When a C atom (bonded to 2 H and 2 C; one of 2 alike) of intact adsorbed BuNH2 on a-SiO2 with F coverage of 4.1 nm⁻² (coverage 0.69 per nm²) is calculated with PBEsol ΔSCF on r²SCAN+rVV10 geometries (remark: its lab check passed, but had no case like this; one small patch, and a learned potential made the glass; the surface is metastable, as it has a lower form), the BE(C 1s) relative to E_vac of the surface prior to adsorption (single-line experimental calibration) is 291.11 eV.

When splitting of SiIOCH(CH3)2* into CH3CH(CH3)O* + SiI* on the mixed silicon/titanium-terminated Ti5Si3(0001) surface is calculated with harmonic transition-state theory on rev-vdW-DF2 (remark: this method missed its lab check on barriers; the program warned about an electronic state; the barrier may be too low, as DFT didn't follow the whole path), the log10(kf/s⁻¹) at 200 °C is 7.6, the log10(kf/s⁻¹) at 300 °C is 8.6, the log10(kf/s⁻¹) at 400 °C is 9.2 and the log10(k_rev/s⁻¹) at 300 °C, per site at unit coverages is 1.6.

We ran r²SCAN+rVV10 on Li-Y co-doped h-BN-like ZnO (16.7% Li, 16.7% Y of cation sites), constrained to be planar (stress-free, one quasi-random Zn32Li8Y8O48 cell) and found that its volume per cation is 23.77 Å^3 and its c/a axial ratio is 1.294.

We ran HSE06-D3(BJ)//r²SCAN+rVV10 on the reaction AsH2* + H* → AsH* + H2(g) (elimination from an adsorbed fragment; the group's H leaves with the other site's H) at two bonded surface atoms (Ge-AsH2 and Ge-H) on otherwise H-passivated Ge(110) surface (1.36 nm² cell) (remark: not checked against measurements; the path's product lies well above the lowest) and found that its reaction energy ΔEr to the isolated products is 1.78 eV, its E_rxn, adsorbed final state, no desorption is 1.71 eV and its E_des (product) is 0.07 eV.